Calculated properties

With r2SCAN, we obtain for tetragonal Co2Li2Mo2NaSc4W3 (P4/mmm) (remark: the magnetic order is undecided) a largest local moment of 1.24 μ_B, a μ_0M of 0.02 T, an abs(P(E_F)) of 3 % and a magnetic energy difference ΔE = E_other − E_FM (lowest-energy other order) of 3 meV per magnetic atom.

With r²SCAN+rVV10, we obtain for tetragonal N2Sr (I4/mmm) a largest local moment of 0.26 μ_B, a μ_0M of 0.00 T and a magnetic energy difference ΔE = E_other − E_FM (lowest-energy other order) of -60 meV per magnetic atom.

Calculations on FeCo11 (P-62m) with r2SCAN yield a largest local moment of 2.88 μ_B, a μ_0M of 1.98 T, an abs(P(E_F)) of 67 % and a magnetic energy difference ΔE = E_other − E_FM (lowest-energy other order) of 86 meV per magnetic atom.

With r²SCANh, we obtain for Ru2Ta3O10 (P42/mnm) (remark: the magnetic order is undecided) a largest local moment of 0.52 μ_B, a μ_0M of 0.07 T and a magnetic energy difference ΔE = E_other − E_FM (lowest-energy other order) of 1 meV per magnetic atom.

With r2SCAN, we obtain for rhombohedral Hf3MnN5Sc (R3m) (remark: the magnetic order is undecided) a largest local moment of 4.07 μ_B, a μ_0M of 0.00 T, an abs(P(E_F)) of 0.00 % and a magnetic energy difference ΔE = E_other − E_FM (lowest-energy other order) of -3 meV per magnetic atom.

Calculations on trigonal O4ScV2 (P3121) with r2SCAN yield a largest local moment of 1.71 μ_B, a μ_0M of 0.00 T, an abs(P(E_F)) of 0.00 % and a magnetic energy difference ΔE = E_other − E_FM (lowest-energy other order) of -130 meV per magnetic atom.

Calculations on Sc4Hf4C7 (P2/m) with r2SCAN (remark: the magnetic order is undecided) yield a largest local moment of 0.06 μ_B, a μ_0M of 0.05 T and an abs(P(E_F)) of 12 %.

With r²SCAN+rVV10, we obtain for monoclinic Ba7Fe3GeKS16 (Pm) (remark: the magnetic order is undecided) a largest local moment of 2.98 μ_B, a μ_0M of 0.06 T, an abs(P(E_F)) of 5 % and a magnetic energy difference ΔE = E_other − E_FM (lowest-energy other order) of -16 meV per magnetic atom.